compound  case  functional  remark  Hirshfeld charge on the Rh in the product [e]
gas-phase oxidative addition of CH3CH2I to Rh(Me-amd)(CO)2, giving Rh(Me-amd)(C2H5)I(CO)2  Me-amd: N,N'-dimethylacetamidinate  ωB97X-D3(BJ)  a species has a lower, rearranged form; the path may end in a higher isomer of the product  0.40